Computed values

r2SCAN-D4//ωB97X-D3(BJ) gives gaseous PtCl2 (name: platinum dichloride) (remark: the singlet is spin-contaminated, so the true gap is probably about twice this) a triplet-to-singlet electronic energy change of 0.25 eV.